At the harmonic transition-state theory on rev-vdW-DF2 level, SiH₃N(CH₃)₂* → N(CH₃)₂* + SiH₃* on tetragonal MoSi₂(112) (Si-terminated) with 14.5 F/nm² preadsorbed (lateral cell area: 1.24 nm²) (remark: this method missed its lab check on clean surfaces' barriers; the layer has a lower arrangement that the search missed; the barrier may be too high, as the path starts above the reactants' lowest state; the surface itself rearranges; the layer rearranges into a higher form than its reference, and a lower one may exist; may include a further rebuilding of the surface; may be too fast, as any rise to the separated fragments isn't counted) shows a log10 of the reactive sticking probability at 300 °C, assuming no blocking by the layer of -25.4.
According to harmonic transition-state theory on RPBE//rev-vdW-DF2, the reaction CoCp(CO)2* → Co(CO)2* + (Cp)* on Co/Si-terminated CoSi(100) precovered with 6.4 Cl per nm² (lateral cell area: 1.56 nm²) (remark: the surface itself rearranges; the layer rearranges into a higher form than its reference, and a lower one may exist; any barrier to entering the layer is left out; DFT didn't follow the whole path; may be too fast, as any rise to the separated fragments isn't counted) has a log10 of the reactive sticking probability at 300 °C, assuming no blocking by the layer of -29.5.
According to harmonic transition-state theory on r2SCAN+rVV10//rev-vdW-DF2, the reaction Ir(acac)(CO)2* → Ir(CH3C(O)CC(CH3)O)(CO)2* + H* on Ir(211) precovered with 7.7 O per nm² (1.82 nm² cell, acac: acetylacetonate) (remark: the same calculation in rev-vdW-DF2 missed its lab check on clean surfaces' barriers; may be too fast, as any rise to the separated fragments isn't counted) has a log10 of the reactive sticking probability at 300 °C, assuming no blocking by the layer of 0.0.
According to harmonic transition-state theory on optB88-vdW//rev-vdW-DF2, the reaction MoH2Cp2* → MoH2(cyclo[CCHCHCHCH])(Cp)* + H* on Mo(321) precovered with 10.8 H per nm² (lateral cell area: 1.67 nm²) (remark: the same calculation in rev-vdW-DF2 missed its lab check on clean surfaces' barriers; may be too fast, as any rise to the separated fragments isn't counted) has a log10 of the reactive sticking probability at 300 °C, assuming no blocking by the layer of 0.0.